Formula	Space group	Method	Remark	Energy of formation [eV per atom]
ordered In0.25Ga0.625Al0.125N	P3m1, trigonal	PET-MAD-S 1.6 (machine-learned potential)	-	-0.59
AlFe3Mg2Sm6	P6_3cm, hexagonal	PBE	-	0.06
Al3As4In2N	R3m, rhombohedral	PET-OMAD-S (machine-learned potential)	-	-0.22
AgAl5Cu4	C2/m, monoclinic	r2SCAN	-	-0.19
Co3Fe3S8	R-3m, rhombohedral	WC	doubtful: it includes the strain energy of another functional's geometry	-0.54
Au2PSbSn	Amm2, orthorhombic	PBEsol	-	0.08
AlBe	R-3m, rhombohedral	MACE-MPA-0 (machine-learned potential)	-	0.28
CSi5	P3m1, trigonal	PBEsol	-	0.27